Simulation summary

compound	case	theory	remark	transition level above valence band of Al0.25Ga0.75N (+3/+2) [eV]
N_O near the SiO2/Al0.25Ga0.75N polar-face interfaces	5.5 Å from the N-face Al0.25Ga0.75N (000-1) interface (interface 2) into the amorphous SiO2, bonded to 2 Si	TASK	one site in one model; one charge is only metastable; not converged with the cell's size; an unsure charge correction; the same calculation in HSE06 missed its lab check	-0.40